{"formula": "L10 IrV", "case": "Rh replacing Ir, 1 out of 16", "xc": "r²SCAN", "density of states within about 0.4 eV of the Fermi level [states/eV per atom]": 1.006}
{"formula": "AlGa₄Sb₅", "sg": "Cm, monoclinic", "case": "neutral Ga vacancy defect (site 2 of 4), 30-atom supercell", "xc": "LDA", "net spin moment of the cell [μB]": 0.996, "largest spin moment on one atom [μB]": 0.207}
{"formula": "corundum-type Ta₂Mg₄O₉", "sg": "P3̄c1, trigonal", "xc": "HSE06", "calculated band gap [eV]": 6.0}
{"formula": "NbLaSr₂N₄", "sg": "Pmn2₁, orthorhombic", "case": "neutral native Sr interstitial, 32-atom supercell", "xc": "HSE06", "calculated widest gap near the Fermi level [eV]": 1.844, "calculated gap between filled and empty levels [eV]": 0.149, "net spin moment of the cell [μB]": 2, "largest spin moment on one atom [μB]": 0.042}
{"formula": "arsenopyrite-type FeAsTe", "case": "(1 1 0) surface, 8.2 Å slab", "xc": "r²SCAN", "surface energy [J/m²]": 1.1}
{"formula": "PdNi3N", "sg": "Cm", "case": "neutral Ni vacancy (site 2 of 4), 30-atom cell", "xc": "PBEsol", "remark": "doubtful: the average over energy may be far from the value at the Fermi level itself, and can even change the other way", "density of states within about 0.4 eV of the Fermi level [states/eV per atom]": 1.033}
{"formula": "LaF2I", "sg": "R-3m", "case": "neutral I vacancy, 32-atom cell, from the pure elements", "xc": "r2SCAN+D3(BJ)", "defect formation energy [eV]": 3.9}
{"formula": "stannite-type SnHgCu₂Te₄", "case": "Mg replacing Hg, 1 out of 4", "xc": "HSE06", "calculated widest gap near the Fermi level [eV]": 0.530, "calculated gap between filled and empty levels [eV]": 0.530}
{"formula": "YFePdSi2", "sg": "I-4m2", "case": "(100) surface, 9.9 Å film", "xc": "SevenNet-l3i5 (machine-learned potential)", "surface energy [J/m²]": 1.5}
{"formula": "CdS", "sg": "R3m, rhombohedral", "case": "neutral S vacancy defect (site 3 of 3), 24-atom cell, S-rich growth conditions", "xc": "PBEsol", "defect formation energy [eV]": 2.8}
{"formula": "Cd₃Mg₂STe₄", "sg": "Cm, monoclinic", "case": "(0 1 0) surface, 6.7 Å slab", "xc": "HSE06", "calculated smallest direct gap [eV]": 2.670}
{"formula": "Ru", "case": "Ag at a substitutional site, x_Ag = 4.17%", "xc": "r²SCAN", "density of states within about 0.4 eV of the Fermi level [states/eV per atom]": 0.852}
{"formula": "Zn₃CdMg₂Te₆", "sg": "P1, triclinic", "case": "Cu replacing Mg (site 2 of 2), 1 out of 4", "xc": "HSE06", "remark": "doubtful: it includes the strain energy of another functional's geometry", "substitution energy [eV]": 2.4}
{"formula": "SnTiZr₂Te₈", "sg": "P2/m, monoclinic", "case": "2D sheet, thickness of 2 layers", "xc": "rVV10", "work function [eV]": 5.3}
{"formula": "Ru₂MoHf₃", "sg": "P4/mmm, tetragonal", "case": "(1 1 0) surface, 9.1 Å slab", "xc": "optB88-vdW", "remark": "doubtful: it includes the strain energy of another functional's geometry", "surface energy [J/m²]": 2.5}
{"formula": "Pt₂RuSc₃", "sg": "P4/mmm, tetragonal", "case": "neutral Ru-on-Pt antisite defect, relative to the pure elements, supercell of 24 atoms", "xc": "PET-OMAD-S (machine-learned potential)", "defect formation energy [eV]": 1.2}
{"formula": "Co3PtPd2", "sg": "C2/m", "case": "(100) surface, 21.9 Å film", "xc": "HSE06", "work function [eV]": 4.4}
{"formula": "Li2CaHfF8", "sg": "I-4", "case": "O substituting for F (next to 1 Hf and 1 Li), 1 in 32", "xc": "r²SCAN", "substitution energy [eV]": 3.9}
{"formula": "α-P₃N₅", "sg": "C2/c, monoclinic", "case": "C replacing N (site 2 of 3), 1 out of 20", "xc": "r²SCAN", "net spin moment of the cell [μB]": 1, "largest spin moment on one atom [μB]": 0.403}
{"formula": "FeN2", "sg": "Pnnm", "case": "(010) surface, 4.6 Å film", "xc": "r²SCAN", "surface energy [J/m²]": 0.7}
{"formula": "Al₅Ga₂P₇", "sg": "Imm2, orthorhombic", "case": "neutral Al vacancy defect (site 3 of 3), 28-atom supercell", "xc": "optB86b-vdW", "remark": "doubtful: the moment doesn't fit the electron count, so bands are partly filled on this k-mesh", "net spin moment of the cell [μB]": 1.15, "largest spin moment on one atom [μB]": 0.159}
{"formula": "NbPtS2Se2", "sg": "Pm", "case": "sheet, 1 layer", "xc": "HSE06+D3(BJ)", "density of states within about 0.2 eV of the Fermi level [states/eV per atom]": 0.416}
{"formula": "AlRu₃Sc₂", "sg": "Cmmm, orthorhombic", "case": "(1 0 0) surface, 6.5 Å slab", "xc": "HSE06", "calculated band gap [eV]": 0.0}
{"formula": "AlGaNP", "sg": "Cm, monoclinic", "case": "neutral Ga vacancy defect (next to 2 N), 36-atom supercell", "xc": "r²SCAN", "remark": "doubtful: a label or description may not fit the structure that was computed", "mean outward shift of the defect site's first shell of neighbours [Å]": 0.398}